compound; theory; remark; static dielectric constant
amorphous 72.4SiO2-19.5GeO2-8.1Na2O (mol%); r2SCAN; a learned potential made the glass; 5.157
amorphous Sb51S49; r2SCAN; a learned potential made the glass; 26.204
amorphous Ge27Sb19Se54; r2SCAN; a learned potential made the glass; 19.330
amorphous Ge41S22Te19Se18; r2SCAN; a learned potential made the glass; 15.373
amorphous 65.3Al2O3-34.7SiO2 (mol%); r2SCAN; a learned potential made the glass; 7.706
amorphous In35Sn27Ge23Zn15 oxide; r2SCAN; a learned potential made the glass; 13.243
amorphous 65.3ZnO-29.5HfO2-5.3Al2O3 (mol%); r2SCAN; a learned potential made the glass; 14.062
amorphous 67SiO2-11.7Al2O3-21.2CaO (mol%); r2SCAN; a learned potential made the glass; 6.249
amorphous 67SiO2-24.9ZrO2-8.1B2O3 (mol%); r2SCAN; a learned potential made the glass; 6.108
amorphous 64ZnO-36SnO2 (mol%); r2SCAN; a learned potential made the glass; 14.848
amorphous 78Al2O3-22Y2O3 (mol%); r2SCAN; a learned potential made the glass; 9.499
amorphous 80Al2O3-12Y2O3-8Sc2O3 (mol%); r2SCAN; a learned potential made the glass; 10.956
amorphous Hf80Ti20 oxide; r2SCAN; a learned potential made the glass; 21.754
amorphous 73HfO2-27TiO2 (mol%); r2SCAN; a learned potential made the glass; 21.197
amorphous 71ZnO-29SnO2 (mol%); r2SCAN; a learned potential made the glass; 14.378
amorphous Si0.62Ca0.38O1.138N0.321; r2SCAN; a learned potential made the glass; 8.434
amorphous In19Ge13Se68; r2SCAN; a learned potential made the glass; 12.799
amorphous 65.9ZnO-13.6In2O3-13.6GeO2-6.8SnO2 (mol%); r2SCAN; a learned potential made the glass; 13.657
amorphous Ge27Se26Te26S21; r2SCAN; a learned potential made the glass; 10.773
amorphous 90SiO2-10BaO (mol%); r2SCAN; a learned potential made the glass; 5.061
amorphous Si0.59Al0.32Zr0.09O1.079N0.508; r2SCAN; a learned potential made the glass; 7.965
amorphous 36.1In2O3-36.7SnO2-27.2ZnO (mol%); r2SCAN; a learned potential made the glass; 14.844
amorphous Si0.68Ca0.25Zr0.07O1.622N0.085; r2SCAN; a learned potential made the glass; 6.925
amorphous Si0.78Mg0.22O0.516N0.842; r2SCAN; a learned potential made the glass; 8.014